DFT results

| formula | space group | case | theory | remark | result |
|---|---|---|---|---|---|
| amorphous In-Ga oxide (In:Ga = 1:5) | - | O atom (bonded to 1 In and 2 Ga; 2.82 Å from the defect) at interstitial H (charge -1; as H on metal; nearest metals Ga at 1.5 Å, Ga at 2.6 Å, Ga at 2.7 Å, In at 2.8 Å and Ga at 3.1 Å) | LAK on r2SCAN geometries | such values missed their lab check; a learned potential made the glass; usually not the lowest form at this charge; includes a lasting rearrangement of the glass; the sign means little, as η is near 1 | C_Q(¹⁷O) 4.45 MHz |
| diffusion of the pair of substitutional Al and a vacancy on Ti sites along the Σ3 (111)[1-10] symmetric tilt grain boundary in rock-salt TiN | - | - | r2SCAN | not checked against measurements | ΔE_seg (reference: same defect in bulk TiN, negative = segregation favored) 0.07 eV |
| 4H-SiC | - | C_Si-Ge_Si associate, 4H polytype, charge 0, on the Si site with 4 C at 1.89 to 1.90 Å and the Si site with 4 C at 1.88 to 1.89 Å, atom: C with 4 C at 1.65 to 1.68 Å, part of the defect | PBEsol ΔSCF on r2SCAN geometries | such values missed their lab check | C 1s core-level binding energy shift relative to the average over C sites in the perfect crystal 3.26 eV |
| α-quartz SiO2 | P3_221, #154 | B_Si-Cu_i associate, charge 0, atom: Cu with 4 O at 2.00 to 2.41 Å and 1 B at 2.59 Å, part of the defect | r2SCAN | - | ground-state partial charge on copper from Bader analysis 0.71 e |
| gas-phase reaction Hf(CH3O)(MeCp)2(CH3) + SiH3NHSiH3 → Hf(N(SiH3)2)(CH3O)(MeCp)2 + CH4 | - | second reactant: a molecular model of an imide bridge; surface modeled: silicon nitride | transition-state theory with Eckart tunneling on PW6B95-D3(BJ)//ωB97X-D3(BJ) | not checked against measurements | base-10 logarithm of the limiting high-pressure rate constant k∞ in cm³ molecule⁻¹ s⁻¹ at 100 °C -25.9; base-10 logarithm of the limiting high-pressure rate constant k∞ in cm³ molecule⁻¹ s⁻¹ at 200 °C -24.1; base-10 logarithm of the limiting high-pressure rate constant k∞ in cm³ molecule⁻¹ s⁻¹ at 300 °C -22.8; base-10 logarithm of the limiting high-pressure rate constant k∞ in cm³ molecule⁻¹ s⁻¹ at 400 °C -21.8 |
| otherwise unpassivated GaAs(110) surface | - | reaction AsH3(g) + CH3* → AsH2* + CH4(g) (exchange with a surface group; the molecule's H atom bonds to the surface group's C atom, and the rest of the molecule stays on the surface) at a surface Ga atom, neighbouring As atom carrying H, lateral cell area 1.35 nm² | transition-state theory on ωB97M-V//r2SCAN+rVV10 | not checked against measurements | log10 of the number of barrier crossings per second per free site from the gas at 1 Torr, 400 °C -2.6; log10 of the number of barrier crossings per second per free site from the gas at 1 Torr, 550 °C -1.8; log10 of the number of barrier crossings per second per free site from the gas at 1 Torr, 700 °C -1.2; common logarithm of the rate constant in s⁻¹ for the adsorbed reactant to cross the barrier at 400 °C 2.5; common logarithm of the rate constant in s⁻¹ for the adsorbed reactant to cross the barrier at 550 °C 4.2; common logarithm of the rate constant in s⁻¹ for the adsorbed reactant to cross the barrier at 700 °C 5.3 |
| MgO | Fm-3m | N on O's site next to N on O's site, charge +2, spin 1, about D2h symmetry, nucleus: O with 6 Mg at 2.09 to 2.17 Å, 2.72 Å from the atom with the most spin, mean of 4 alike | PBEsol on HSE06 geometries | - | isotropic ¹⁷O HFCC 1.34 MHz; ¹⁷O anisotropic HFCC A_aniso (A∥ = A_iso + 2A_aniso) -1.73 MHz; ¹⁷O quadrupole coupling constant 1.21 MHz; Voronoi atomic spin population ρ 0.021 electrons |
| interstitial La in amorphous MgAl2O4 | - | charge state +1, EF at midgap, averaged over the lowest-energy site of each cell | PBEsol on r2SCAN geometries | not checked against measurements; a learned potential made the glass; charge or spin leaves the guest in some cells | solution energy referenced to bulk La -1.18 eV; E_sol (ref. free La atom) -5.93 eV |
| HfZrO4 | Pc | Ga on Hf's site next to Sc on Hf's site, polar orthorhombic phase, Hf and Zr in alternate (001) planes, charge -1, spin 1/2, about C1 symmetry, nucleus: Zr with 7 O at 2.02 to 2.34 Å, 2.34 Å from the atom with the most spin | HSE06 | this charge is never the stable one | quadrupolar coupling constant of ⁹¹Zr -45.4 MHz; electric field gradient asymmetry parameter 0.44; Voronoi atomic spin population ρ -0.007 electrons; s-projected spin magnetization within the atom's PAW sphere -0.001 electrons; d-projected spin magnetization within the atom's PAW sphere -0.006 electrons |
| luzonite Ga3AlAs4 | - | B_i defect, alloy with an ordered atomic arrangement | DD-RSH-CAM | a lower state may be missing; a charge may not be stable; the guest may have taken a host atom's site; this method missed its lab check | E(3+/+) - E_VBM 0.02 eV; E_CBM - E(3+/+) 1.87 eV |
| GaAs (F-43m) with P on 3.12% of the As sites (6.9×10²⁰ cm⁻³) | - | periodic array of neutral dopants, at the undoped r2SCAN lattice, no spin-orbit coupling | TASK on r2SCAN geometries | not checked against measurements | VBM shift upon doping, with host-core alignment -0.014 eV; Bloch character retained by the valence band edge 100 %; P-projected weight of the valence-band edge 1.9 %; ΔEC on doping (host-core aligned) -0.007 eV; spectral weight PKm(k) of the conduction band edge state 100 %; phosphorus character of the conduction band edge 1.7 % |
| Si(100)-(2×1):H with one H bonded to each Si of every dimer | - | band of the bend of SiH bonded to three Si (8 modes per cell) at the reacting site before the step Si-H* + RuCp2 → Si-Ru(C5H5)* + CpH, slab model with a cell area of 1.2 nm² | PBEsol | not checked against measurements | IR intensity per cell from the dynamic dipole normal to the surface 0.6 km/mol |
| amorphous In-Zn-O with In:Zn = 1:3 | - | O atom (bonded to 2 In and 2 Zn at 2.02 to 2.24 Å), pristine, quenched model 6 | LAK on r2SCAN geometries | such values missed their lab check; a learned potential made the glass | C_Q(¹⁷O) 1.87 MHz |
| alpha-Al2O3 | R-3c | Hg on Al's site, charge 0, spin 1/2, about C1 symmetry, nucleus: O with 3 Al at 1.87 to 2.02 Å and 1 Hg at 2.20 Å, with the most spin | r2SCAN on HSE06 geometries | in a test radical the isotropic part was over 25% off the all-electron value | isotropic ¹⁷O HFCC -62.2 MHz; ¹⁷O anisotropic HFCC A_aniso (A∥ = A_iso + 2A_aniso) -39.2 MHz |
| B2 Zr1 | P6/mmm, #191 | Os interstitial migration | RPBE on r2SCAN geometries | not checked against measurements; may not be converged with the cell's size | solution energy at the highest saddle point, relative to bulk Os 12.23 eV |
| reaction SiH3Cl* → SiH3* + Cl* on Si-terminated IrSi(011) (axes b < a < c) precovered with 8.9 Cl per nm² | - | periodic surface cell of 1.57 square nanometres | optB88-vdW//rev-vdW-DF2 | not checked against measurements | energy of reaction with all species adsorbed separately -0.25 eV |